Computed values

ScB4 in P4/mbm
functional: r2SCAN
formation energy from the elements: -0.5 eV per atom

copper indium aluminum telluride Cu₂InAlTe₄ in I4̄
functional: r2SCAN
formation energy from the elements: -0.4 eV per atom

strontium calcium germanide SrCaGe in Pnma
functional: HSEsol
formation energy from the elements: -0.7 eV per atom

zirconium niobium telluride ZrNbTe₄ in C2/m
functional: rev-vdW-DF2
formation energy from the elements: -0.6 eV per atom